First-principles data

1. bare WC(0001), ending in W versus amorphous HfO2 with 6.7 OH per nm², initial uptake of tetrakis(dimethylamido)hafnium with no inhibitor, precursor supplied at 10 Pa: transition-state theory on rev-vdW-DF2//r²SCAN+rVV10 (no better than guessing on published processes) (remark: this method missed its lab check on sticking probabilities; first steps on ideal surfaces, not a film's selectivity; one patch of a glass that a learned potential made; this approach missed its lab check on selectivity; uptake on WC(0001) may be too high) log10 of the uptake rate on WC(0001) over that on HfO2 at 150 °C 0.0, log10 of the uptake rate on WC(0001) over that on HfO2 at 250 °C 0.0, log10 of the uptake rate on WC(0001) over that on HfO2 at 350 °C 0.2